Calculated properties

1. BaSrPt in P3m1, No. 156: r2SCAN density of electronic states g(E) within roughly 0.4 eV on either side of the Fermi level 0.468 states/eV per atom
2. WCrB2(110) in I41md, No. 109, 4.3 Å thick: HSE06 density of electronic states g(E) within roughly 0.4 eV on either side of the Fermi level 0.343 states/eV per atom
3. MnRe3Al2 in Amm2, No. 38: r2SCAN density of electronic states g(E) within roughly 0.4 eV on either side of the Fermi level 0.519 states/eV per atom, mixing energy relative to Mn2Al and Re2Al in the I4/mmm structure 30.36 meV atom⁻¹
4. Ca3Pd2Ga3Ge in P31m: r2SCAN density of electronic states g(E) within roughly 0.4 eV on either side of the Fermi level 0.362 states/eV per atom
5. SrHg3 in P63/mmc, No. 194, Na substitutional on Sr, 1 out of 6: r2SCAN+rVV10 density of electronic states g(E) within roughly 0.4 eV on either side of the Fermi level 0.475 states/eV per atom
6. Co6NiSi7 in C2/m, neutral Co vacancy (site 2 of 3), 28-atom cell: PBEsol density of electronic states g(E) within roughly 0.4 eV on either side of the Fermi level 0.587 states/eV per atom, spin polarization around the Fermi energy -9.25 %, net spin magnetisation per cell 2.264 μ_B, largest single-site spin moment (m_max) 0.608 μ_B
7. Ba2Pd5B4 in C2/m, No. 12, N substitutional on B (9-fold site), 1 out of 12: r2SCAN+SOC density of electronic states g(E) within roughly 0.4 eV on either side of the Fermi level 0.250 states/eV per atom
8. La2ScPt4Al3 in P-4m2, No. 115, neutral vacant Pt site (site 3 of 3), 30 atoms per supercell: r2SCAN density of electronic states g(E) within roughly 0.4 eV on either side of the Fermi level 0.707 states/eV per atom